DFT (r2SCAN) predicts that S2SnSr [Cm] has an average volume per atom of 26.8 Å³/atom.

MACE-MPA-0 (machine-learned potential) predicts that Mg2Y3In [P-3m1] has an elastic stiffness coefficient c44 of 24.94 GPa, a Poisson's ratio (Hill) of 0.257, an aggregate compressional wave velocity VP of 4.480 km/s, a polycrystalline transverse sound velocity of 2.563 km/s and a Debye characteristic temperature from elastic data of 282.2 K.

PET-OMAD-S (machine-learned potential) predicts that Ag4In3Sb4Sn [Pm] has a polycrystalline transverse sound velocity of 1.259 km/s and a Debye characteristic temperature from elastic data of 150.0 K.

DFT (r2SCAN) predicts that ZnHfO3 [R3c] has a wavenumber of the lowest-lying optical phonon at the Brillouin zone centre (negative if imaginary) of 80.47 cm⁻¹, an orientationally averaged electronic relative permittivity εr,∞ of 4.383, a long-wavelength refractive index n∞ averaged over polarisation directions of 2.094 and a birefringence Δn (ne − no) of -0.031.